First-principles data

the reaction Al(CH3)3* → Al(CH3)2* + CH3* on Al-terminated Al3Ta(110) precovered with 15.1 F per nm², 1.4 nm² cell
functional: r2SCAN+rVV10//rev-vdW-DF2
remark: the same calculation in rev-vdW-DF2 missed its lab check on clean surfaces' barriers; the layer has a lower arrangement that the search missed; the surface itself rearranges; counts from the reactant's rearranged layer; the top may be too high, as its layer is in a higher form than the reactant's; the search may have missed a lower arrangement of the layer; may include a further rebuilding of the surface; the path may rise further; any barrier to entering the layer is left out; only an estimate, as no saddle converged
energy of the activated complex relative to the reactant in the gas phase: -0.92 eV

amorphous In-Zn-O with In:Zn = 1:2, Zn atom (bonded to 4 O at 1.96 to 2.04 Å) (the higher in coupling of 2 such), defect-free, quenched sample 4
functional: r2SCAN with semicore states
remark: such values missed their lab check; a learned potential made the glass
⁶⁷Zn quadrupole coupling constant (C_Q): 19.7 MHz

Al-terminated Al3Ti(110) with N at the transition state for inward diffusion, the most weakly bound atom of an adsorbed layer of 5.7 N atoms/nm² (4 per cell), with the others left on the surface, between its most stable site on the surface and that up to 2.15 Å deep
functional: rev-vdW-DF2
lower of the two N vibrational frequencies perpendicular to the path (host atoms fixed): 597 cm⁻¹
higher of the two N vibrational frequencies perpendicular to the path (host atoms fixed): 687 cm⁻¹

BaZrO3 perovskite (2 Sc_Zr + 1 O vacancy per 8 f.u.), lowest arrangement found, stress-free, space group Amm2, pseudocubic axes a ≤ b ≤ c, single domain at 0 K and fixed strain
functional: DFT (PBEsol)
remark: not checked against measurements; functionals disagree on whether it's polar; its symmetry isn't settled
relative permittivity εr in the c direction from the D–E chord between ±1 MV/cm: 51.7
c-axis induced polarization at E = 1 MV/cm: 4.49 μC cm⁻²
stored energy density ∫E dP from 0 to 1 MV/cm along c: 2.23 J/cm³

hydroxylated monoclinic HfO2(-111), with 2.3 terminal OH, 2.3 bridging OH and 2.3 H2O per nm², C atom (in C2H6Ga; bonded to 3 H and Ga; one of 2 alike) of the adsorbed product of the step O-H* + GaMe3 → O-GaMe2* + CH4, coverage 0.76 per nm²
functional: PBEsol ΔSCF on r2SCAN+rVV10 geometries
remark: not checked against measurements; the product may have lower forms
chemical shift ΔEb of the C 1s core level relative to C with 3 H and one Ga as bonded neighbours in an isolated Ga(CH3)3 molecule: -0.99 eV

InGaZnO4 (amorphous, low density, 5.53 g/cm³), O atom (neighbours Ga at 2.01 Å (which has 4 O), In at 2.08 Å (3 O), In at 2.16 Å (5 O), In at 2.16 Å (5 O); 4.01 Å from the defect) at an O vacancy holding one H (charge 0; as H on metal; the missing O was bonded to 2 In, 1 Ga and 1 Zn; nearest metals Ga at 1.8 Å, In at 2.0 Å, In at 2.5 Å, Zn at 2.6 Å and In at 3.2 Å)
functional: r2SCAN meta-GGA
remark: not checked against measurements; a learned potential made the glass; this form is never the stable one in HSE06
isotropic ¹⁷O hyperfine constant a_iso: -63.7 MHz
smallest-magnitude principal component of the oxygen-17 hyperfine interaction: -49.6 MHz
principal ¹⁷O hyperfine coupling constant of intermediate magnitude: -49.8 MHz
largest-magnitude principal component of the oxygen-17 hyperfine interaction: -91.7 MHz

amorphous HfOF2, reaction Hf(HCOO)* + 3 F* → Hf vacancy + HfF3(HCOO)(g) at a top Hf atom (originally bonded to 6 F), 1.39 nm² cell
functional: ωB97M-V//r2SCAN+rVV10
remark: not checked against measurements; one site of one small amorphous model
desorption energy of the volatile etch product: 3.61 eV

BN in F-43m, No. 216, substitutional chromium on the boron site, net spin 4 μB at charge -1 and 5 μB at charge -2
functional: HISS
remark: such values missed their lab check
Franck-Condon photoionization energy for electron release from charge -2: 0.76 eV
vertical emission energy for radiative capture of a hole by the defect in charge state -2: 5.89 eV

amorphous In-Ga-O with In:Ga = 2:1, Ga atom (with a share of the trapped electrons; neighbours O at 1.90, 2.00 and 2.06 Å; H at 1.79 Å; nearest metal In at 2.75 Å; 1.5 Å from the defect) at an O vacancy holding one H (charge -1; as H on metal; the missing O was bonded to 2 In and 1 Ga; nearest metals Ga at 1.5 Å, In at 2.0 Å, In at 2.6 Å, In at 3.2 Å and Ga at 3.2 Å)
functional: r2SCAN meta-GGA
remark: not checked against measurements; a learned potential made the glass; it may ionize in a larger cell; metals trap two of the electrons, and in HSE06 such forms are almost never as stable as charge +1; without the cell's charged background, about 0.2 eV higher per unit of positive charge; with the core hole its sign may differ
Ga 1s XPS binding energy shift (initial-state approximation) referenced to the mean of all Ga sites in the defect-free film: 0.07 eV
initial-state ΔBE(Ga 1s) vs. the same atom without the defect: 0.10 eV

(110) surface of molybdenum, initially bare, with 7.2 hydrogen atoms added per square nanometer, recoil ejection of MoH from the surface, kick along the outward normal to the group MoH as a whole with ligands that it shared with its neighbours, which has 10 Mo-Mo, 1 Mo-H and 2 H-Mo bonds to the surface and whose Mo lies 1.11 Å below the highest atom, 0.84 nm² cell at 0 K, one trajectory after a recoil of 8.089 eV, the departing fragment being the kicked atoms with any ligands that hung on them, less any that have broken away
functional: r2SCAN molecular dynamics
spin moment integrated in the departing fragment's atomic spheres at 13.99 fs: 0.00 μ_B
spin moment integrated in the departing fragment's atomic spheres at 27.19 fs: 2.09 μ_B
spin moment integrated in the departing fragment's atomic spheres at 42.59 fs: 2.91 μ_B
spin moment integrated in the departing fragment's atomic spheres at 60.13 fs: 3.58 μ_B
spin moment integrated in the departing fragment's atomic spheres at 82.13 fs: 4.07 μ_B
spin moment integrated in the departing fragment's atomic spheres at 110.73 fs: 4.30 μ_B

A-La2O3, substitutional manganese on the lanthanum site, charge 0, spin 2, about C1 symmetry, nucleus: O with 1 Mn at 1.93 Å and 3 La at 2.40 to 2.43 Å, 1.93 Å from the atom with the most spin
functional: PBEsol on HSE06 geometries
¹⁷O isotropic hyperfine coupling constant: -0.22 MHz
anisotropic ¹⁷O hyperfine coupling constant b (A∥ = a + 2b): 1.88 MHz
CQ(¹⁷O): -2.85 MHz
local spin population from Voronoi analysis: 0.055 electrons

SiHI2 adsorbed on I-precovered (6.5 nm⁻²) Si-terminated TaSi2(10-12), 1.53 nm² cell
functional: optB88-vdW//rev-vdW-DF2
remark: the same calculation in rev-vdW-DF2 missed its lab check on clean surfaces; the surface itself rearranges; the layer rearranges into a higher form than its reference, and a lower one may exist; an adsorbed state may be short-lived; the search may have missed a lower arrangement of the layer
change in adsorption energy relative to the clean surface (positive = weaker binding): 1.58 eV

amorphous Ga-Zn-O with Ga:Zn = 5:1, Ga atom (bonded to 4 O; 2.25 Å from the defect) at an O vacancy (charge +2; the missing O was bonded to 3 Ga; nearest metals Ga at 2.3 Å, Ga at 2.3 Å, Ga at 2.9 Å, Ga at 3.0 Å and Zn at 3.3 Å)
functional: r2SCAN meta-GGA
remark: such values missed their lab check; a learned potential made the glass; includes a lasting rearrangement of the glass
⁷¹Ga NMR quadrupolar coupling parameter C_Q: 35.3 MHz
quadrupole asymmetry parameter η: 0.23

clean Pt(111), ordered monolayer of the amine C4H11N (R-NH2 → RNH2*, R = butyl), 5 molecules per nm², 1 per cell
functional: optB88-vdW on rev-vdW-DF2 geometries
remark: this kind of calculation missed its lab check; such changes were mostly too negative; noisy by about 0.05 eV
work-function modification Δϕ due to the coating: -3.64 eV

reaction 1/2 [RhCl(CO)2]2(g) + 1/6 (CH3)2NNH2(g) → Rh(s) + 1/3 HCN(g) + 2 CO(g) + HCl(g)
functional: rev-vdW-DF2
remark: this method missed its lab check, putting depositions too far uphill
Gibbs free energy change at 200 °C for gaseous reactants and products each at 1 bar: 0.14 eV
Gibbs free energy change at 300 °C for gaseous reactants and products each at 1 bar: -0.24 eV
Gibbs free energy change at 400 °C for gaseous reactants and products each at 1 bar: -0.61 eV

monoclinic ZrO2 in P21/c, No. 14, substitutional silver on the zirconium site, charge -2, spin 1/2, about C1 symmetry, nucleus: O with 4 Zr at 2.12 to 2.28 Å, 4.49 Å from the atom with the most spin
functional: DD-PBE0 on HSE06 geometries
¹⁷O isotropic hyperfine coupling constant: -3.91 MHz
anisotropic ¹⁷O hyperfine coupling constant b (A∥ = a + 2b): -1.97 MHz
CQ(¹⁷O): -0.73 MHz
local spin population from Voronoi analysis: 0.011 electrons

amorphous 3:2:1 indium-gallium-zinc oxide, Ga atom (bonded to 4 O at 1.82 to 1.88 Å), defect-free, quenched sample 7
functional: LAK on r2SCAN geometries
remark: such values missed their lab check; a learned potential made the glass
⁷¹Ga NMR quadrupolar coupling parameter C_Q: -20.8 MHz

SiF adsorbed on Si-terminated tetragonal WSi2(112) precovered with 12.9 O per nm², 1.24 nm² cell
functional: rev-vdW-DF2
remark: the surface itself rearranges; the layer rearranges into a higher form than its reference, and a lower one may exist; may include a further rebuilding of the surface
net QTAIM charge on the adsorbate: 0.00 e
work function change upon adsorption, ΔΦ: 0.07 eV
highest adsorbate normal-mode frequency (harmonic approximation): 800 cm⁻¹

GaAs in F-43m, No. 216, ordered B-for-Ga substitution (1 per 8 Ga sites), neutral Ga7BAs8 cell of symmetry F-43m, in tension along [111], other stresses relaxed
functional: r2SCAN meta-GGA
remark: the structure may change to another form before the highest stress
volume change at 10% tensile strain: 7.4 %
volume change at 12.5% tensile strain: 9.5 %
volume change at 13.8% tensile strain: 10.6 %
volume change at 15% tensile strain: 11.7 %
volume change at 17.5% tensile strain: 14.0 %
volume change at 20% tensile strain: 16.5 %

vacant O site near the interface of orthorhombic-phase Hf0.5Zr0.5O2(100) on amorphous Al2O3, 3.9 Å into the amorphous Al2O3 from interface 2, at a site bonded to 3 Al
functional: HSE06 hybrid DFT
remark: one site in one model
net spin moment of the cell at charge 0: 0.00 μ_B
nearest Al–Al spacing across the vacancy for q = 0: 2.69 Å

an extra Hf atom in hydrogenated amorphous silicon nitride (SiN:H) with 20% H, Fermi level at mid-gap
functional: r2SCAN+rVV10 on r2SCAN geometries
remark: not checked against measurements; the glass is a bond-switching model; no lower charge was tried
most stable charge state: 0.00 e

fully H-covered Si(110) (one terminal H per top Si), surface Si atom (bonded to 4 Si, and to Ru of the adsorbate; 1.9 Å below the adsorbate-free surface's top heavy atom) beside reacted RuO4 (split into HO3Ru (with H from the slab, on Si) and O (on Si)), coverage 0.80 per nm²
functional: r2SCAN+rVV10
remark: other products may be lower
minimum Si–Si bond length: 2.32 Å
longest Si-Si bond distance: 2.55 Å
Si–Ru bond length to the adsorbate: 2.43 Å

SiH3SiH2–H bond-breaking step Si2H6* → SiH3SiH2* + H* on Si-terminated NiSi2(111) with 7.8 CO nm⁻² preadsorbed, 1.15 nm² cell
functional: harmonic transition-state theory on r2SCAN+rVV10//rev-vdW-DF2
remark: the same calculation in rev-vdW-DF2 missed its lab check on clean surfaces' barriers; the layer has a lower arrangement that the search missed; the surface itself rearranges; counts from the reactant's rearranged layer; the top may be too high, as its layer is in a higher form than the reactant's; the layer is metastable; any barrier to entering the layer is left out; only an estimate, as no saddle converged
log10 of the probability of reaction per impinging gas molecule at 300 °C, provided the layer does not block it: -4.8

BP (F-43m) with Se on 6.25% of the P sites (2.7×10²¹ cm⁻³), periodic array of neutral dopants, at the undoped r2SCAN lattice, no spin-orbit coupling
functional: TASK on r2SCAN geometries
remark: not checked against measurements
EF relative to the CB edge: 0.477 eV

Dy2O3 in Ia-3, No. 206, substitutional manganese on the dysprosium site, on the 8a site with 6 O neighbours at a mean 2.28 Å
functional: HSE06 hybrid DFT
remark: this charge state isn't settled
minimum Mn–O interatomic distance in charge state 0: 2.01 Å
Mn dopant offset from the lattice site at q = 0: 0.00 Å
minimum Mn–O interatomic distance in charge state -1: 2.27 Å
Mn dopant offset from the lattice site at q = -1: 0.00 Å

reactant complex of the gas-phase ligand exchange Hf(N(CH3)2)4 + SiH2Cl2 → Hf(N(CH3)2)3Cl + SiH2ClN(CH3)2, singlet
functional: ωB97M-V//ωB97X-D3(BJ)
remark: not checked against measurements
enthalpy minus the summed enthalpies of the isolated reactants, all at 298 K: -46.2 kJ mol⁻¹

3C-SiC, substitutional boron on the carbon site adjacent to substitutional aluminum on the silicon site, 3C polytype, charge -1, spin 1/2, about C3v symmetry, nucleus: C with 4 Si at 1.88 to 1.89 Å, 6.31 Å from the atom with the most spin, mean of 3 alike
functional: r2SCAN on HSE06 geometries
remark: in a test radical the isotropic part was over 25% off the all-electron value
A_iso(¹³C): 3.64 MHz
dipolar part of the ¹³C hyperfine interaction, (A∥ − A_iso)/2: 0.94 MHz

SiFI2 adsorbed on the Si-terminated HfSi(210) surface (b < c < a)
functional: r2SCAN+rVV10//rev-vdW-DF2
remark: the same calculation in rev-vdW-DF2 missed its lab check
ΔE_form (ref. HF(g), SiH4(g), HI(g), H2(g)): -4.96 eV

amorphous Ga-Zn oxide (Ga:Zn = 1:2), O atom (bonded to 1 Ga and 3 Zn at 1.87 to 2.45 Å), defect-free, quenched sample 5
functional: r2SCAN with semicore states
remark: such values missed their lab check; a learned potential made the glass
C_Q (e²qQ/h) of ¹⁷O: 2.96 MHz

metathesis reaction SiBr4 + SiCl4 → SiBr3Cl + SiBrCl3 in the gas phase
functional: transition-state theory with Eckart tunneling on ωB97M-V//ωB97X-D3(BJ)
remark: not checked against measurements
log10 of the high-pressure-limit rate constant (cm³ molecule⁻¹ s⁻¹) at 100 °C: -44.9
log10 of the high-pressure-limit rate constant (cm³ molecule⁻¹ s⁻¹) at 200 °C: -38.5
log10 of the high-pressure-limit rate constant (cm³ molecule⁻¹ s⁻¹) at 300 °C: -34.3
log10 of the high-pressure-limit rate constant (cm³ molecule⁻¹ s⁻¹) at 400 °C: -31.3

hydroxylated β-Ga2O3(010), with 5.8 terminal OH and 5.8 bridging OH per nm², reaction O-GaCl2* + H2O → O-GaCl(OH)* + HCl (co-reactant's ligand exchange; following O-H* + GaCl3 → O-GaCl2* + HCl; the grafted Ga is bonded to one O and two OH of the surface), 1.37 nm² cell
functional: RPBE//r2SCAN+rVV10
remark: r2SCAN+rVV10 missed its lab check on barriers; the barrier may be largely the molecule's release from another site; the saddle may be that of another motion
forward reaction barrier from the adsorbed state: 1.02 eV
apparent barrier referenced to separated reactants: 0.83 eV
ΔE‡_rev (adsorbed products): 0.76 eV

the first transition state in the aqueous cleavage of the Si-F bond of Si(SiH3)3-F (a cluster model of silicon after a halogen's etch) by water, 2 further explicit waters, in pure water, associative path; at this point: Si-O forms
functional: B3LYP-D4/C-PCM
silicon–fluorine separation along the bond to the leaving group: 1.722 Å
magnitude of the unstable-mode frequency: 59 cm⁻¹
d(Si–O) of the forming bond: 1.901 Å
bond angle between the attacking and departing groups: 81 degrees